Relaxed structures from a DFT study of RuCp2 adsorbed on fluorinated wurtzite ZnO(0001), with 5.6 bridging F per nm²

They can include metastable forms and reference structures, such as a clean host or a free molecule. Learned potentials proposed many of the starting structures, and made any amorphous part.

A slab (C10F6H16O48RuZn48), relaxed in r2SCAN+rVV10 with the first 54 atoms held:
129
Lattice="11.174 0 0 -5.587 9.677 0 0 0 32" pbc="T T F"
H 0.863 1.576 5
H 6.45 1.576 5
H 0.863 4.802 5
H 6.45 4.801 5
H 0.863 8.027 5
H 6.45 8.027 5
O 0.86 1.577 5.964
O 6.447 1.577 5.964
O 3.672 3.197 5.997
O 9.259 3.197 5.997
O 0.86 4.803 5.964
O 6.447 4.803 5.964
O -1.915 6.423 5.997
O 3.672 6.423 5.997
O 0.86 8.028 5.964
O 6.447 8.029 5.964
O -1.915 9.648 5.997
O 3.672 9.649 5.997
Zn 4.475 1.585 6.592
Zn 10.062 1.585 6.592
Zn 1.898 3.19 6.626
Zn 7.486 3.19 6.626
Zn -1.112 4.81 6.592
Zn 4.475 4.81 6.592
Zn -3.688 6.416 6.626
Zn 1.899 6.416 6.626
Zn -1.112 8.036 6.592
Zn 4.475 8.036 6.592
Zn -3.688 9.642 6.626
Zn 1.898 9.642 6.626
O 4.606 1.587 8.586
O 10.193 1.587 8.586
O 1.752 3.179 8.559
O 7.339 3.179 8.559
O -0.981 4.812 8.586
O 4.606 4.812 8.586
O 1.752 6.405 8.559
O 7.339 6.405 8.559
O -0.981 8.038 8.586
O 4.606 8.038 8.586
O -3.836 9.63 8.559
O 1.752 9.63 8.559
Zn 3.638 3.2 9.166
Zn 9.225 3.2 9.166
Zn -1.949 6.425 9.166
Zn 3.638 6.425 9.166
Zn -1.949 9.651 9.166
Zn 3.638 9.651 9.166
Zn 0.864 1.565 9.272
Zn 6.451 1.565 9.272
Zn 0.864 4.791 9.272
Zn 6.451 4.79 9.272
Zn 0.864 8.016 9.272
Zn 6.451 8.016 9.272
O 3.592 3.164 11.126
O 9.205 3.182 11.128
O 3.593 6.39 11.135
O -1.977 9.642 11.139
O 3.61 9.647 11.127
O 0.875 1.594 11.205
O 6.482 1.601 11.222
O 0.883 4.793 11.213
O 6.461 4.812 11.233
O -1.987 6.462 11.157
O 6.438 7.981 11.209
O 0.857 8.021 11.259
Zn 4.571 1.583 11.724
Zn -1.027 4.818 11.668
Zn 4.546 4.765 11.729
Zn 4.539 8.018 11.706
Zn 10.165 1.573 11.751
Zn -1.043 8.059 11.812
Zn -3.84 9.626 11.831
Zn 7.401 3.219 11.911
Zn 1.785 6.386 11.915
Zn 1.799 9.656 11.883
Zn 1.79 3.186 11.958
Zn 7.373 6.412 11.965
O -1.065 4.829 13.587
O 4.449 7.994 13.638
O 4.656 1.52 13.662
O 10.179 1.54 13.686
O 4.48 4.686 13.658
O -1.045 8.143 13.826
O -3.901 9.544 13.76
O 1.779 3.219 13.915
O 7.465 3.262 13.911
O 1.781 6.38 13.935
O 1.798 9.675 13.873
O 7.389 6.403 13.975
Zn 3.519 0.078 14.283
Zn -1.797 3.183 14.294
Zn 3.703 6.331 14.277
Zn 0.826 8.021 14.347
Zn 6.432 1.681 14.399
Zn -1.866 6.422 14.35
Zn 3.732 9.637 14.363
Zn 3.672 3.042 14.492
Zn 0.667 4.758 14.54
Zn 6.251 4.802 14.53
Zn 6.244 7.999 14.494
Zn 0.837 1.533 14.633
F 5.25 6.383 15.649
F 2.831 1.409 15.68
F -0.303 3.181 15.687
F 5.394 3.247 15.675
F -0.376 6.21 15.708
F 5.441 9.541 15.674
C 1.144 8.665 16.746
C 6.134 0.3 16.784
H 5.077 0.536 16.78
H 0.607 7.721 16.767
H 3.319 8.043 16.825
C 2.576 8.831 16.81
C 8.448 0.561 16.875
C 7.199 1.268 16.856
H 7.059 2.336 16.943
H 9.432 1 16.954
Ru 1.676 9.654 18.606
H 4.98 0.495 20.34
H 0.372 7.66 20.282
C 0.954 8.566 20.347
C 6.022 0.219 20.377
C 7.126 1.121 20.449
H 3.062 7.811 20.385
C 2.379 8.646 20.399
C 8.328 0.349 20.464
H 9.333 0.74 20.506
H 7.064 2.198 20.478

A slab (C10F6H16O48RuZn48), relaxed in r2SCAN+rVV10 with the first 54 atoms held:
129
Lattice="11.174 0 0 -5.587 9.677 0 0 0 32" pbc="T T F"
H 0.863 1.576 5
H 6.45 1.576 5
H 0.863 4.802 5
H 6.45 4.801 5
H 0.863 8.027 5
H 6.45 8.027 5
O 0.86 1.577 5.964
O 6.447 1.577 5.964
O 3.672 3.197 5.997
O 9.259 3.197 5.997
O 0.86 4.803 5.964
O 6.447 4.803 5.964
O -1.915 6.423 5.997
O 3.672 6.423 5.997
O 0.86 8.028 5.964
O 6.447 8.029 5.964
O -1.915 9.648 5.997
O 3.672 9.649 5.997
Zn 4.475 1.585 6.592
Zn 10.062 1.585 6.592
Zn 1.898 3.19 6.626
Zn 7.486 3.19 6.626
Zn -1.112 4.81 6.592
Zn 4.475 4.81 6.592
Zn -3.688 6.416 6.626
Zn 1.899 6.416 6.626
Zn -1.112 8.036 6.592
Zn 4.475 8.036 6.592
Zn -3.688 9.642 6.626
Zn 1.898 9.642 6.626
O 4.606 1.587 8.586
O 10.193 1.587 8.586
O 1.752 3.179 8.559
O 7.339 3.179 8.559
O -0.981 4.812 8.586
O 4.606 4.812 8.586
O 1.752 6.405 8.559
O 7.339 6.405 8.559
O -0.981 8.038 8.586
O 4.606 8.038 8.586
O -3.836 9.63 8.559
O 1.752 9.63 8.559
Zn 3.638 3.2 9.166
Zn 9.225 3.2 9.166
Zn -1.949 6.425 9.166
Zn 3.638 6.425 9.166
Zn -1.949 9.651 9.166
Zn 3.638 9.651 9.166
Zn 0.864 1.565 9.272
Zn 6.451 1.565 9.272
Zn 0.864 4.791 9.272
Zn 6.451 4.79 9.272
Zn 0.864 8.016 9.272
Zn 6.451 8.016 9.272
O 3.597 3.217 11.135
O -1.966 6.426 11.13
O 3.593 6.445 11.126
O -1.976 9.638 11.128
O 3.612 9.642 11.138
O 6.439 1.618 11.209
O 9.189 3.148 11.158
O 0.884 4.807 11.214
O 6.462 4.787 11.233
O 0.874 8.005 11.205
O 6.485 7.999 11.223
O 0.859 1.58 11.258
Zn 4.54 1.589 11.708
Zn -1.025 4.79 11.671
Zn 4.548 4.844 11.729
Zn 4.574 8.026 11.724
Zn 10.132 1.548 11.808
Zn -1.009 8.037 11.755
Zn 1.75 9.649 11.826
Zn 1.789 3.214 11.912
Zn 7.403 6.38 11.91
Zn -3.789 9.623 11.886
Zn 7.374 3.187 11.965
Zn 1.792 6.414 11.958
O 4.453 1.605 13.642
O -1.061 4.769 13.593
O 4.483 4.917 13.658
O -0.994 8.064 13.692
O 4.661 8.08 13.662
O 7.28 0.055 13.753
O 10.129 1.456 13.819
O 1.79 3.224 13.93
O 7.469 6.339 13.911
O 1.781 6.385 13.915
O -3.794 9.612 13.875
O 7.392 3.198 13.976
Zn 0.822 1.593 14.349
Zn 9.312 3.174 14.348
Zn 3.709 3.27 14.277
Zn -1.793 6.417 14.295
Zn 3.523 9.522 14.282
Zn 6.437 7.922 14.396
Zn -1.858 9.643 14.368
Zn 6.252 1.599 14.492
Zn 0.675 4.842 14.537
Zn 6.255 4.799 14.53
Zn 3.675 6.56 14.493
Zn 0.843 8.072 14.629
F 5.469 0.06 15.675
F 5.253 3.22 15.651
F -0.346 3.35 15.696
F -0.302 6.408 15.69
F 5.396 6.353 15.675
F 2.837 8.193 15.68
C 2.65 0.712 16.798
C 1.22 0.898 16.779
H 3.404 1.489 16.809
H 0.695 1.848 16.819
C -3.931 8.287 16.839
C -2.671 8.975 16.833
H 5.131 9.053 16.829
C -4.982 9.272 16.811
H -4.085 7.221 16.912
H -1.692 8.519 16.885
Ru -3.79 9.547 18.606
C 2.645 0.781 20.389
C 1.231 0.98 20.39
H 3.395 1.555 20.361
H 0.726 1.933 20.363
H -4.107 7.314 20.446
C -3.956 8.382 20.433
H -1.725 8.578 20.411
C -2.695 9.051 20.416
H 5.128 9.187 20.416
C -4.984 9.374 20.417

A slab (C10F6H16O48RuZn48), relaxed in r2SCAN+rVV10 with the first 54 atoms held:
129
Lattice="11.174 0 0 -5.587 9.677 0 0 0 32" pbc="T T F"
H 0.863 1.576 5
H 6.45 1.576 5
H 0.863 4.802 5
H 6.45 4.801 5
H 0.863 8.027 5
H 6.45 8.027 5
O 0.86 1.577 5.964
O 6.447 1.577 5.964
O 3.672 3.197 5.997
O 9.259 3.197 5.997
O 0.86 4.803 5.964
O 6.447 4.803 5.964
O -1.915 6.423 5.997
O 3.672 6.423 5.997
O 0.86 8.028 5.964
O 6.447 8.029 5.964
O -1.915 9.648 5.997
O 3.672 9.649 5.997
Zn 4.475 1.585 6.592
Zn 10.062 1.585 6.592
Zn 1.898 3.19 6.626
Zn 7.486 3.19 6.626
Zn -1.112 4.81 6.592
Zn 4.475 4.81 6.592
Zn -3.688 6.416 6.626
Zn 1.899 6.416 6.626
Zn -1.112 8.036 6.592
Zn 4.475 8.036 6.592
Zn -3.688 9.642 6.626
Zn 1.898 9.642 6.626
O 4.606 1.587 8.586
O 10.193 1.587 8.586
O 1.752 3.179 8.559
O 7.339 3.179 8.559
O -0.981 4.812 8.586
O 4.606 4.812 8.586
O 1.752 6.405 8.559
O 7.339 6.405 8.559
O -0.981 8.038 8.586
O 4.606 8.038 8.586
O -3.836 9.63 8.559
O 1.752 9.63 8.559
Zn 3.638 3.2 9.166
Zn 9.225 3.2 9.166
Zn -1.949 6.425 9.166
Zn 3.638 6.425 9.166
Zn -1.949 9.651 9.166
Zn 3.638 9.651 9.166
Zn 0.864 1.565 9.272
Zn 6.451 1.565 9.272
Zn 0.864 4.791 9.272
Zn 6.451 4.79 9.272
Zn 0.864 8.016 9.272
Zn 6.451 8.016 9.272
O 3.601 3.212 11.149
O 9.155 3.203 11.123
O -1.977 6.426 11.109
O 3.627 6.385 11.149
O 3.611 9.656 11.127
O 6.462 1.547 11.237
O 0.854 1.579 11.229
O 0.875 4.807 11.213
O 6.483 4.801 11.231
O 0.869 7.984 11.23
O 6.469 8.072 11.206
O -1.986 9.638 11.153
Zn 4.547 1.587 11.698
Zn 10.121 1.617 11.745
Zn -1.04 4.807 11.708
Zn 4.567 8.03 11.673
Zn 4.6 4.79 11.779
Zn -1.039 8.009 11.759
Zn 1.759 3.194 11.903
Zn 1.807 6.386 11.941
Zn 7.388 6.454 11.869
Zn 1.8 9.588 11.874
Zn 7.366 3.176 11.952
Zn -3.806 9.665 11.953
O -1.044 4.822 13.615
O 4.543 8.04 13.603
O 4.528 1.625 13.659
O 10.015 1.673 13.675
O -1.076 7.992 13.706
O 4.688 4.733 13.757
O -3.781 6.604 13.806
O 7.267 3.092 13.945
O 1.751 3.205 13.885
O 1.894 6.354 13.932
O 1.832 9.492 13.876
O 1.804 0.062 13.955
Zn 6.358 1.4 14.303
Zn 3.624 3.212 14.273
Zn 3.808 6.393 14.291
Zn -1.866 9.646 14.288
Zn 3.735 9.659 14.262
Zn 0.632 1.643 14.539
Zn 9.195 3.323 14.483
Zn 0.696 4.801 14.522
Zn 6.543 4.958 14.511
Zn -1.919 6.347 14.463
Zn 0.723 7.923 14.505
Zn 6.301 8.116 14.494
F 10.887 0 15.641
F 5.393 0.054 15.621
F -0.292 3.204 15.675
F 8.249 4.88 15.671
F -0.121 6.415 15.683
F 5.38 6.5 15.657
H 5.245 2.968 16.412
C 4.181 3.05 16.597
H 3.87 5.273 16.724
H 3.564 0.906 16.847
C 3.446 4.282 16.811
C 3.285 1.95 16.879
C 2.012 2.501 17.22
C 2.108 3.929 17.178
H 1.301 4.617 17.383
H 1.12 1.943 17.461
Ru 3.515 3.161 18.658
H 6.224 3.075 19.735
C 5.193 3.125 20.048
H 4.802 5.327 20.125
H 4.615 0.971 20.237
C 4.34 2.011 20.312
C 4.439 4.32 20.254
C 3.117 3.945 20.645
C 3.056 2.517 20.681
H 2.191 1.926 20.938
H 2.306 4.619 20.87

A slab (C10F6H16O48RuZn48), relaxed in r2SCAN+rVV10 with the first 54 atoms held:
129
Lattice="11.174 0 0 -5.587 9.677 0 0 0 32" pbc="T T F"
H 0.863 1.576 5
H 6.45 1.576 5
H 0.863 4.802 5
H 6.45 4.801 5
H 0.863 8.027 5
H 6.45 8.027 5
O 0.86 1.577 5.964
O 6.447 1.577 5.964
O 3.672 3.197 5.997
O 9.259 3.197 5.997
O 0.86 4.803 5.964
O 6.447 4.803 5.964
O -1.915 6.423 5.997
O 3.672 6.423 5.997
O 0.86 8.028 5.964
O 6.447 8.029 5.964
O -1.915 9.648 5.997
O 3.672 9.649 5.997
Zn 4.475 1.585 6.592
Zn 10.062 1.585 6.592
Zn 1.898 3.19 6.626
Zn 7.486 3.19 6.626
Zn -1.112 4.81 6.592
Zn 4.475 4.81 6.592
Zn -3.688 6.416 6.626
Zn 1.899 6.416 6.626
Zn -1.112 8.036 6.592
Zn 4.475 8.036 6.592
Zn -3.688 9.642 6.626
Zn 1.898 9.642 6.626
O 4.606 1.587 8.586
O 10.193 1.587 8.586
O 1.752 3.179 8.559
O 7.339 3.179 8.559
O -0.981 4.812 8.586
O 4.606 4.812 8.586
O 1.752 6.405 8.559
O 7.339 6.405 8.559
O -0.981 8.038 8.586
O 4.606 8.038 8.586
O -3.836 9.63 8.559
O 1.752 9.63 8.559
Zn 3.638 3.2 9.166
Zn 9.225 3.2 9.166
Zn -1.949 6.425 9.166
Zn 3.638 6.425 9.166
Zn -1.949 9.651 9.166
Zn 3.638 9.651 9.166
Zn 0.864 1.565 9.272
Zn 6.451 1.565 9.272
Zn 0.864 4.791 9.272
Zn 6.451 4.79 9.272
Zn 0.864 8.016 9.272
Zn 6.451 8.016 9.272
O 3.598 3.172 11.149
O 9.154 3.179 11.123
O -1.98 6.405 11.127
O 3.611 9.634 11.109
O -1.961 9.674 11.147
O 0.873 1.566 11.213
O 6.483 1.572 11.23
O 0.852 4.794 11.229
O 6.459 4.825 11.238
O 3.601 6.421 11.154
O 0.88 7.976 11.206
O 6.455 8.064 11.231
Zn 10.133 1.577 11.71
Zn -1.055 4.767 11.741
Zn 4.545 4.795 11.702
Zn -1.022 8.03 11.673
Zn 4.599 1.593 11.774
Zn 4.547 8.05 11.761
Zn 1.757 3.179 11.904
Zn 7.383 6.46 11.878
Zn 1.801 9.595 11.866
Zn -3.78 9.664 11.937
Zn 7.365 3.198 11.954
Zn 1.78 6.385 11.954
O 10.131 1.558 13.617
O -1.048 8.016 13.604
O 4.688 1.644 13.748
O -1.165 4.71 13.67
O 4.523 4.748 13.665
O 4.512 8.062 13.708
O 1.808 9.445 13.8
O 1.895 0.022 13.927
O 1.747 3.17 13.886
O 7.264 3.282 13.947
O -3.763 6.557 13.883
O 1.802 6.312 13.957
Zn 3.621 3.159 14.273
Zn 6.352 4.971 14.315
Zn -1.857 6.397 14.263
Zn 3.719 6.409 14.291
Zn -1.778 9.665 14.29
Zn 9.255 0.032 14.462
Zn 6.543 1.412 14.507
Zn 0.698 1.575 14.523
Zn 9.193 3.058 14.483
Zn 0.625 4.734 14.535
Zn 0.712 7.938 14.493
Zn 6.312 8.136 14.499
F 5.375 6.311 15.629
F -0.292 6.381 15.639
F -0.196 9.557 15.65
F 8.249 1.49 15.67
F -0.305 3.192 15.675
F 5.472 9.643 15.683
H 5.24 3.07 16.434
C 4.171 3.081 16.608
H 3.68 0.896 16.771
C 3.337 1.919 16.833
H 3.729 5.272 16.809
C 3.364 4.257 16.861
C 2.028 2.383 17.176
C 2.046 3.814 17.196
H 1.167 1.764 17.381
H 1.199 4.446 17.418
Ru 3.473 3.06 18.662
H 6.165 3.087 19.787
H 4.689 0.862 20.139
C 5.127 3.056 20.081
C 4.345 1.876 20.267
C 4.292 4.186 20.337
H 4.59 5.221 20.274
C 3.024 2.276 20.637
C 2.991 3.704 20.68
H 2.195 1.617 20.843
H 2.135 4.312 20.926

A slab (F6H6O48Zn48), relaxed in r2SCAN+rVV10 with the first 54 atoms held:
108
Lattice="11.174 0 0 -5.587 9.677 0 0 0 28" pbc="T T F"
H 0.863 1.576 5
H 6.45 1.576 5
H 0.863 4.802 5
H 6.45 4.801 5
H 0.863 8.027 5
H 6.45 8.027 5
O 0.86 1.577 5.964
O 6.447 1.577 5.964
O 3.672 3.197 5.997
O 9.259 3.197 5.997
O 0.86 4.803 5.964
O 6.447 4.803 5.964
O -1.915 6.423 5.997
O 3.672 6.423 5.997
O 0.86 8.028 5.964
O 6.447 8.029 5.964
O -1.915 9.648 5.997
O 3.672 9.649 5.997
Zn 4.475 1.585 6.592
Zn 10.062 1.585 6.592
Zn 1.898 3.19 6.626
Zn 7.486 3.19 6.626
Zn -1.112 4.81 6.592
Zn 4.475 4.81 6.592
Zn -3.688 6.416 6.626
Zn 1.899 6.416 6.626
Zn -1.112 8.036 6.592
Zn 4.475 8.036 6.592
Zn -3.688 9.642 6.626
Zn 1.898 9.642 6.626
O 4.606 1.587 8.586
O 10.193 1.587 8.586
O 1.752 3.179 8.559
O 7.339 3.179 8.559
O -0.981 4.812 8.586
O 4.606 4.812 8.586
O 1.752 6.405 8.559
O 7.339 6.405 8.559
O -0.981 8.038 8.586
O 4.606 8.038 8.586
O -3.836 9.63 8.559
O 1.752 9.63 8.559
Zn 3.638 3.2 9.166
Zn 9.225 3.2 9.166
Zn -1.949 6.425 9.166
Zn 3.638 6.425 9.166
Zn -1.949 9.651 9.166
Zn 3.638 9.651 9.166
Zn 0.864 1.565 9.272
Zn 6.451 1.565 9.272
Zn 0.864 4.791 9.272
Zn 6.451 4.79 9.272
Zn 0.864 8.016 9.272
Zn 6.451 8.016 9.272
O 3.609 3.232 11.132
O -1.952 6.411 11.127
O 3.602 6.441 11.118
O -2.003 9.638 11.148
O 3.585 9.636 11.126
O 6.437 1.618 11.207
O 9.185 3.15 11.15
O 0.88 4.805 11.209
O 6.46 4.788 11.23
O 0.868 8.016 11.201
O 6.496 8.023 11.238
O 0.868 1.569 11.266
Zn 4.539 1.594 11.696
Zn -1.023 4.777 11.691
Zn -1.014 8.034 11.748
Zn 4.569 8.033 11.703
Zn 10.124 1.538 11.771
Zn 4.554 4.853 11.756
Zn 1.799 3.215 11.895
Zn 1.794 6.422 11.929
Zn 7.41 6.38 11.885
Zn 1.735 9.655 11.853
Zn 7.372 3.187 11.966
Zn -3.798 9.636 11.968
O 4.442 1.623 13.624
O -1.036 4.707 13.622
O 4.643 8.096 13.631
O 10.095 1.409 13.749
O 4.512 4.953 13.692
O -1.009 8.034 13.683
O 7.23 0.058 13.786
O 1.826 3.244 13.895
O 7.504 6.332 13.872
O 1.795 6.395 13.869
O 7.401 3.193 13.966
O -3.821 9.641 14.057
Zn 9.313 3.111 14.335
Zn 3.733 3.291 14.285
Zn -1.769 6.373 14.292
Zn 3.487 9.509 14.281
Zn -1.842 9.643 14.343
Zn 0.757 1.675 14.378
Zn 6.418 7.886 14.356
Zn 6.222 1.611 14.517
Zn 0.73 4.838 14.49
Zn 6.297 4.819 14.542
Zn 3.68 6.585 14.489
Zn 0.821 8.047 14.639
F -0.228 3.049 15.624
F 5.305 3.238 15.624
F -0.237 6.33 15.645
F 5.529 6.51 15.642
F 2.796 8.149 15.644
F 5.302 0.044 15.663
